At the r²SCAN level, PdGeF6 (P-31c, No. 163) (temp. 300 K) shows a heat-carrier mean free path (median) of 48 nm, a median group velocity v_g of the heat carriers of 2.6 km/s and a τ_median of heat-conducting phonons of 18 ps. At the r2SCAN + spin-orbit coupling level, Na2PtS2 (Cmc2_1, No. 36) (remark: The undoped crystal's own electrons and holes change the coefficient by 10 μV/K or more up to 10¹⁸ per cm³ at 900 K, and the second set's often at heavier doping and lower temperature too. Those values hang on the gap, and on giving electrons and holes the same relaxation time. r2SCAN usually makes a gap too narrow. HSE06 gives these bands a gap of 2.26 eV) shows an intrinsic a-axis conductivity normalised by the relaxation time τ at 900 K of 0.011 ×10¹⁸ per Ω m s, an undoped electrical conductivity over relaxation time along the b axis at 900 K of 0.00061 ×10¹⁸ per Ω m s and a c-axis electrical conductivity per relaxation time σ/τ of the undoped material at 900 K of 0.0016 ×10¹⁸ per Ω m s. According to r²SCAN, inverse spinel Mg2SnO4 (Imma, No. 74) (temp. 600 K) has a single-grain lattice thermal conductivity κ_l (a axis, 100 nm grain) of 5.7 W/(m·K), a κ_L ∥ b (within one 100 nm grain) of 8.5 W/(m·K) and a κ_L ∥ c (within one 100 nm grain) of 5.8 W/(m·K). At the r2SCAN + spin-orbit coupling level, conduction electrons in BiRhTeO6 (P-31c, No. 163) (remark: The undoped crystal's own electrons and holes change the coefficient by 10 μV/K or more up to 10¹⁸ per cm³ at 900 K, and the second set's often at heavier doping and lower temperature too. Those values hang on the gap, and on giving electrons and holes the same relaxation time. r2SCAN usually makes a gap too narrow. HSE06 gives these bands a gap of 2.36 eV) shows a Seebeck coefficient α for a doping density of 1e+18/cm³ at 300 K of -580 μV/K, a Seebeck coefficient α for a doping density of 1e+19/cm³ at 300 K of -383 μV/K, a Seebeck coefficient α for a doping density of 1e+20/cm³ at 300 K of -196 μV/K and a Seebeck coefficient α for a doping density of 1e+21/cm³ at 300 K of -63 μV/K. At the r2SCAN+U level, Mg7NiSi4O16 (P-1) shows a highest phonon frequency ω_max of 1064 cm-1, a zone-center wavenumber ν_LO of the highest longitudinal mode of 1064 cm-1, an average phonon frequency ⟨ω⟩ of 464 cm-1, an equivalent Debye temperature for the first phonon frequency moment of 891 K, a width of the widest forbidden frequency range between phonon bands of 186 cm-1 and a zero-point energy of 86.3 meV per atom. According to PBEsol + spin-orbit coupling, Rh6Sn5B2 (P-62m) has a Drude plasma frequency of 3.3 eV, a Fermi-surface rms of the electron group velocity of 0.50 ×10⁶ m/s, a logarithmic average phonon frequency ω_log of 17 meV, a ħω̄_2 of 25 meV, a λ⟨ω²⟩ of 110 meV² and a phonon energy at 50% of the integrated e-ph coupling strength λ of 16 meV. According to r²SCAN, ordered Sn0.25Ge0.75O2 (Immm, No. 71) (temp. 300 K) has a force from third-order IFCs as % of that from second-order IFCs at classical thermal displacements of 11, a four-phonon percentage of the total scattering rate of heat-carrying phonons of 4 and a wave-like tunneling share of κ_L in percent of 2. At the r2SCAN and r2SCAN+rVV10 level, C4H6ClLiN2 (Pca2_1, No. 29) shows an ion-clamped dielectric constant of 2.28, a n of 1.51, a birefringence magnitude of 0.143, a below-bandgap Fresnel reflectance of 0.041, an electronic dipole polarizability of 12.2 Å³ per formula unit and a highest infrared-active longitudinal optical mode frequency of 3127 cm-1. At the r2SCAN+U level, gamma-MnO2 (C2/m, No. 12) (temp. 300 K) shows a heat-carrier mean free path (median) of 98 nm, a median group velocity v_g of the heat carriers of 4.5 km/s and a τ_median of heat-conducting phonons of 20 ps. According to HSE06 + spin-orbit coupling, conduction electrons in MgHg2CdSe4 (I-42m, No. 121) has a Seebeck coefficient α for a doping density of 1e+18/cm³ at 600 K of -295 μV/K and a Seebeck coefficient α for a doping density of 1e+19/cm³ at 600 K of -126 μV/K. According to r²SCAN, C16H14K2N6O5 (C2, No. 5) has a n (E ∥ b) of 1.575, a n for E ∥ (θ = 32° from z, φ = 0° from x) of 1.621 and a n for E ∥ (θ = 58° from z, φ = 180° from x) of 1.711. At the r²SCAN level, SmH3 (P-3c1, No. 165) (remark: has imaginary modes) shows a lowest phonon frequency ω_min (imaginary shown as negative) of -173 cm-1.